Calculated properties

HSE06 hybrid DFT predicts that a Pd-on-Si substitution in beta-Si3N4 (P63/m) (charge 0, spin 1, about C1 symmetry, nucleus: N with 2 Si at 1.68 to 1.69 Å and 1 Pd at 2.05 Å, 2.05 Å from the atom with the most spin) (remark: the ground state is unsure) has a net p spin on the atom (in its PAW sphere) of 0.206 electrons. r2SCAN meta-GGA predicts that Mo segregant at the Σ3 (111)[1-10] STGB in bcc W (1 solute atom per 0.70 nm²) (remark: only its sign was checked against measurements) has a Rice-Wang change in the work of separation per solute atom (negative if embrittling) (solute left where the cleavage finds it) of 0.02 eV and a change in the work of separation per area (solute left where the cleavage finds it) of 0.00 J/m². HSE06 on r2SCAN geometries predicts that an O atom (neighbours Ga at 1.87 Å (which has 3 O), Zn at 1.95 Å (4 O), Zn at 1.95 Å (4 O); 3.22 Å from the defect) at an O vacancy with one H 2.5 Å away (charge 0; as H on metal; the missing O was bonded to 1 In, 1 Ga and 2 Zn; the metals nearest to the vacant site are Ga at 1.8 Å, Zn at 2.1 Å, In at 2.4 Å, Zn at 2.5 Å and Ga at 3.3 Å) in amorphous In-Ga-Zn-O (In:Ga:Zn = 1:1:4) (remark: a learned potential made the glass; this form is never the stable one in HSE06) has a net s spin on the atom (in its PAW sphere) of 0.006 electrons and a net p spin on the atom (in its PAW sphere) of 0.064 electrons. PBEsol on r2SCAN+rVV10 geometries predicts that a parallel-plate capacitor of wurtzite-type Al0.86B0.14N(0001) with both Mo(111) plates grounded (single-domain ordered alloy film of 8 cation planes, less abundant cation in zigzag chains, atomically sharp contacts to bcc molybdenum strained to the film) (remark: not checked against measurements) has an out-of-plane electric field in the film (negative if it opposes the polarization) of -4.1 MV/cm. rev-vdW-DF2 predicts that Pd in place of one Nb atom 2.2 Å below the Nb(110) surface (remark: this method missed its lab check on pure metals) has a substitution energy (Pd taken from solid Pd, Nb returned to solid Nb) of -0.34 eV and a segregation energy (from the like site 4.6 Å deep, negative if this site is favored) of 0.55 eV. r2SCAN meta-GGA predicts that a Zn atom (bonded to 4 O; 3.59 Å from the defect) at an O vacancy (charge +2; the missing O was bonded to 1 In and 2 Zn; nearest metals Zn at 2.0 Å, Zn at 2.1 Å, In at 2.2 Å, Zn at 3.4 Å and Zn at 3.6 Å) in amorphous InZnO_x (In/Zn = 1/1) (remark: such values missed their lab check; a learned potential made the glass) has a quadrupole coupling C_Q of ⁶⁷Zn of -18.7 MHz and a field-gradient asymmetry η of 0.82. G0W0@ωB97X-D3(BJ)//ωB97X-D3(BJ) predicts that gaseous MnCp(CO)(PH3) (name: carbonyl(cyclopentadienyl)(phosphine)manganese) (remark: not checked against measurements; a ground state's spin is unsure) has a binding energy of occupied level 13 (counted from the highest, with levels of like energy grouped) of 13.0 eV, a binding energy of occupied level 14 (counted from the highest, with levels of like energy grouped) of 13.7 eV, a binding energy of occupied level 15 (counted from the highest, with levels of like energy grouped) of 14.2 eV, a binding energy of occupied level 16 (counted from the highest, with levels of like energy grouped) of 14.2 eV, a binding energy of occupied level 17 (counted from the highest, with levels of like energy grouped) of 14.2 eV and a binding energy of occupied level 18 (counted from the highest, with levels of like energy grouped) of 14.3 eV. PBEsol (partly with r2SCAN force constants) + T-matrix and Boltzmann transport gives a Se-on-O substitution in monoclinic HfO2 (3-fold coordinated O site, q = 0, Se off-center after relaxation, defect density 1e20 cm⁻³) (remark: the same calculation in r2SCAN missed its lab check; the host's anharmonic force constants fit less well than usual) a mean phonon-defect scattering rate from the mass change alone (1.5 THz) of 0.22 ns⁻¹, a mean phonon-defect scattering rate from the mass change alone (2 THz) of 1.0 ns⁻¹, a mean phonon-defect scattering rate from the mass change alone (3 THz) of 21 ns⁻¹, a mean phonon-defect scattering rate from the mass change alone (4 THz) of 12 ns⁻¹, a mean phonon-defect scattering rate from the mass change alone (6 THz) of 27 ns⁻¹ and a mean phonon-defect scattering rate from the mass change alone (8 THz) of 46 ns⁻¹. ωB97M-V//ωB97X-D3(BJ) gives the gas-phase reaction AlCl3 + PH3 → Al(PH2)Cl2 + HCl a Eckart tunneling factor at the highest transition state (100 °C) of 1, a Eckart tunneling factor at the highest transition state (200 °C) of 1, a Eckart tunneling factor at the highest transition state (300 °C) of 1 and a Eckart tunneling factor at the highest transition state (400 °C) of 1. optB86b-vdW on r2SCAN geometries predicts that an Os-on-Al substitution in intermetallic RhAl (Pm-3m) (Δμ_i ≤ 0 and vacancy E_f ≥ 0 as the only bounds on the rich limits, no limits from other compounds) (remark: not checked against measurements) has a solution energy (Rh-rich, Os from bulk Os) of 2.46 eV and a solution energy (Al-rich, Os from bulk Os) of 4.19 eV. DFT (PBEsol) predicts that Ti2AlN (P63/mmc) (MAX-phase structure, in shear on (10-10) along [-12-10], other stresses relaxed) (remark: not checked against measurements) has an engineering shear strain at the peak stress of 24.5 %. PBEsol on HSE06 geometries predicts that O on N's site next to a vacancy of B in BN (F-43m) (charge 0, spin 1, about C3v symmetry, nucleus: N with 4 B at 1.56 to 1.58 Å, 2.46 Å from the atom with the most spin, mean of 6 alike) has an isotropic ¹⁴N hyperfine coupling a of 2.68 MHz, an axial ¹⁴N hyperfine coupling b (A∥ = a + 2b) of 1.22 MHz, a quadrupole coupling eQVzz/h of ¹⁴N of 0.21 MHz and a net spin on the atom (in its Voronoi cell) of 0.039 electrons. HSE06 on r2SCAN geometries predicts that an In atom (bonded to 6 O; to 5 O without the defect; 3.34 Å from the defect) at interstitial H (charge -1; as H on metal; nearest metals Ga at 1.6 Å, Zn at 1.9 Å, Zn at 3.1 Å, In at 3.2 Å and In at 3.3 Å) in amorphous In-Ga-Zn-O (In:Ga:Zn = 2:1:3) (remark: such values missed their lab check, which had only other elements; a learned potential made the glass; usually not the lowest form at this charge; includes a lasting rearrangement of the glass) has a quadrupole coupling C_Q of ¹¹⁵In of 311 MHz. HSE06 ΔSCF on r2SCAN geometries predicts that the metal atom (of those within 4 Å) whose 1s level changes most at an O vacancy (charge +2) in amorphous InGaO_x (In/Ga = 1/1) (remark: not checked against measurements; a learned potential made the glass; without the cell's charged background, about 0.2 eV higher per unit of positive charge; some sites aren't minima in HSE06; some sites include a lasting rearrangement of the glass) has a core-level In 3d binding-energy shift (relative to its element's mean in the defect-free film, mean over 27 sites where that is In) of 0.33 eV, a core-level In 3d binding-energy shift (relative to its element's mean in the defect-free film, lowest of 27 sites where that is In) of -0.68 eV, a core-level In 3d binding-energy shift (relative to its element's mean in the defect-free film, highest of 27 sites where that is In) of 0.96 eV, a core-level In 3d binding-energy shift (relative to its element's mean in the defect-free film, mean over the 4 sites where it's bonded to 4 O) of 0.66 eV, a core-level In 3d binding-energy shift (relative to its element's mean in the defect-free film, mean over the 16 sites where it's bonded to 5 O) of 0.41 eV and a core-level In 3d binding-energy shift (relative to its element's mean in the defect-free film, mean over the 7 sites where it's bonded to 6 O) of -0.06 eV. r2SCAN+rVV10 gives the band of the symmetric Hf-O stretch of O bonded to two Al and Hf (mixed with the skeletal bend at Al bonded to six O; symmetric Al-O stretch of O bonded to two Al and Hf; one mode per cell) at the reacting site after the step O-H* + (O)2HfCl2* → (O)3HfCl* + HCl (earlier: HfCl4 binds at O-H and loses Cl as HCl, then the grafted group loses Cl as HCl to another O-H) on hydroxyl-terminated α-Al2O3(0001) (15.3 μ-OH/nm²) (1.4 nm² supercell) (remark: not checked against measurements; the product may have lower forms) an infrared intensity (per cell, field normal to the surface) of 170 km/mol. r2SCAN ΔSCF on r2SCAN+rVV10 geometries predicts that a surface Ir atom (bonded to 9 Ir, and to Co of the adsorbate; level with the adsorbate-free surface's top heavy atom) beside reacted Co(CO)3(NO) (split into C2CoNO3 (on Ir) and CO (on Ir)) on clean Ir(111) (coverage = 0.98/nm2) (remark: its lab check passed, but had no case like this; other products may be lower) has a core-level Ir 4f7/2 binding energy (from the Fermi level, calibrated to one measured line) of 60.35 eV, a core-level Ir 4f7/2 binding-energy shift (relative to the substrate's own line) of -0.46 eV, an initial-state part of the Ir 4f7/2 shift (relative to the substrate's own line) of -0.45 eV and a final-state (screening) part of the Ir 4f7/2 shift (relative to the substrate's own line) of -0.01 eV. r2SCAN meta-GGA gives an O atom (bonded to 4 Zn; 2.85 Å from the defect) at interstitial H (charge -1; as H on metal; nearest metals Zn at 1.6 Å, Zn at 1.9 Å, Zn at 2.7 Å, Ga at 2.9 Å and Zn at 3.3 Å) in amorphous In-Ga-Zn-O (In:Ga:Zn = 1:3:6) (remark: such values missed their lab check; a learned potential made the glass; usually not the lowest form at this charge; includes a lasting rearrangement of the glass) a quadrupole coupling C_Q of ¹⁷O of 2.90 MHz and a field-gradient asymmetry η of 0.49. HSE06 hybrid DFT gives a Ca-on-Sr substitution in Aurivillius-phase SrBi2Ta2O9 (Cmc21) a distance from the Ca atom to its nearest neighbour, O (charge 0) of 2.46 Å and a displacement of the Ca atom from the lattice site (charge 0) of 0.11 Å. r2SCAN meta-GGA predicts that Ir migration by the vacancy mechanism in NiSi (Pnma) (starting from Ir on Si's site and a vacancy of Si, whose lowest pair has Ir moved to Ni's site, axes b < a < c) (remark: not checked against measurements; the host rearranges differently round the pair and the lone vacancy) has a solute-vacancy binding energy (positive if they attract) of 1.07 eV. PBEsol ΔSCF on r2SCAN+rVV10 geometries gives a surface Ti atom (bonded to 5 N, and to Co of the adsorbate; level with the adsorbate-free surface's top heavy atom) beside the adsorbed product of the step CCTBA → CO* + C11H10Co2O5* (CCTBA dissociates at its Co-C bond) on clean TiN(100) (coverage = 0.86/nm2) (remark: its lab check passed, but had no case like this; the product may have lower forms) a core-level Ti 2p3/2 binding-energy shift (relative to the substrate's own line) of 0.22 eV. HSE06 hybrid DFT gives a Ga-on-Zr substitution neighboring a Ga-on-Zr substitution in baddeleyite (ZrO2) (charge -1, spin 1/2, about C1 symmetry, nucleus: O with 1 Ga at 1.91 Å and 2 Zr at 2.17 to 2.22 Å, 2.5 Å from the atom with the most spin) (remark: this charge is never the stable one) an isotropic ¹⁷O hyperfine coupling a of -25.9 MHz, an axial ¹⁷O hyperfine coupling b (A∥ = a + 2b) of -20.0 MHz, a quadrupole coupling eQVzz/h of ¹⁷O of -4.00 MHz, a field-gradient asymmetry η of 0.41, a net spin on the atom (in its Voronoi cell) of 0.115 electrons and a net s spin on the atom (in its PAW sphere) of 0.004 electrons. DD-PBE0 on HSE06 geometries predicts that a Tc-on-Ti substitution in tetragonal SrTiO3 (I4/mcm) (charge +1, spin 1, about C1 symmetry, nucleus: Ti with 6 O at 1.89 to 2.01 Å, 3.91 Å from the atom with the most spin) (remark: hardly checked against measurements for such a metal; some of the distortion may be the host's own) has an isotropic ⁴⁷Ti hyperfine coupling a of 1.06 MHz and an axial ⁴⁷Ti hyperfine coupling b (A∥ = a + 2b) of -0.07 MHz. HSE06 hybrid DFT predicts that a Te-on-P substitution neighboring a Ga-site vacancy in 3C-GaP (charge +1, spin 3/2, about C3v symmetry, nucleus: Ga with 3 P at 2.34 to 2.35 Å and 1 Te at 2.68 Å, 4.58 Å from the atom with the most spin, mean of 3 alike) (remark: the ground state is unsure) has a net spin on the atom (in its Voronoi cell) of 0.028 electrons, a net s spin on the atom (in its PAW sphere) of 0.001 electrons, a net p spin on the atom (in its PAW sphere) of 0.017 electrons and a net d spin on the atom (in its PAW sphere) of 0.003 electrons. r2SCAN meta-GGA gives an O atom (bonded to 3 In and 1 Zn; 2.83 Å from the defect) at interstitial H (charge -1; as a hydroxyl; nearest metals Zn at 2.5 Å, In at 2.5 Å, In at 2.7 Å, In at 2.8 Å and In at 3.0 Å) in amorphous In-Ga-Zn oxide (In:Ga:Zn = 4:1:1) (remark: not checked against measurements; a learned potential made the glass; metals trap two of the electrons, and in HSE06 such forms are almost never as stable as charge +1; includes a lasting rearrangement of the glass; without the cell's charged background, about 0.2 eV higher per unit of positive charge; with the core hole its sign may differ) an initial-state O 1s binding-energy shift (relative to its element's mean in the defect-free film) of -0.18 eV and an initial-state O 1s binding-energy shift (relative to the same atom without the defect) of 0.03 eV.